First-principles data

Task: estimate the PBEsol ΔSCF on r2SCAN+rVV10 geometries result for a surface O atom (bonded to Si, and to In of the adsorbate; 1.6 Å below the adsorbate-free surface's top heavy atom) beside the adsorbed product of the step O-H* + (O)2InMe* → (O)3In* + CH4 (earlier: InMe3 binds at O-H and loses Me as CH4, then the grafted group loses Me as CH4 to another O-H) on amorphous SiO2 surface at a coverage of 4.1 OH per nm² (surface concentration Γ = 0.69 nm⁻²) (remark: its lab check passed, but had no case like this; one small patch, and a learned potential made the glass; the surface is metastable, as it has a lower form; the product may have lower forms).
Answer: EB(O 1s) (adsorbate-free surface E_vac = 0, calibrated to one experimental line) 536.79 eV and XPS chemical shift of O 1s from the substrate component -1.38 eV

Q: What does PBEsol ΔSCF on r2SCAN+rVV10 geometries give for an O atom (in ClMoO2; bonded to Mo, and to Hf of the surface) of reacted MoO2Cl2 (split into ClMoO2 (on Hf and O) and Cl (on Hf)) on bare monoclinic HfO2(001) (coverage 0.95 per nm²) (remark: its lab check passed, but had no case like this; the surface is metastable, as it has a lower form; other products may be lower)?
A: The EB(O 1s) (adsorbate-free surface E_vac = 0, calibrated to one experimental line) is 536.39 eV and the XPS chemical shift of O 1s from the substrate component is 0.21 eV.